Simulation summary

Task: estimate the DFT (LDA) result for Ta2WMoSe8 in Pmm2 (+2.4% biaxial strain in the (010) plane) (remark: doubtful).
Answer: mean density of states in a window of roughly ±0.4 eV centred on EF 0.464 states/eV per atom